ordered In0.25Al0.75P in P-43m, lithium on the indium site (Li(In)), ordered alloy by DD-RSH-CAM (remark: this charge state isn't settled) -> shortest Li–P bond length, q = +1 2.54 angstrom, displacement of Li from the lattice site in charge state +1 0.08 angstrom
Aurivillius-phase SBT in Cmc21, platinum interstitial defect (Pt(i)) by r²SCAN with HSE06 band edges (remark: a lower state may be missing) -> 0–0 transition energy for electron capture starting from charge state +4 2.35 eV, lattice relaxation energy for electron capture by the +4 charge state 0.63 eV, emission linewidth at 300 K for electron capture by the +4 charge state 0.54 eV